Computed values

Task: estimate the PBEsol result for BaTi2O5 (#62) (ε_[010] = +1.6%, uniaxial).
Answer: average electron effective mass 2.02 m0

Task: estimate the r²SCAN+rVV10 result for C4H8N10O8 (#2) (at 4.5 GPa) (remark: doubtful).
Answer: average electron effective mass 3.88 m0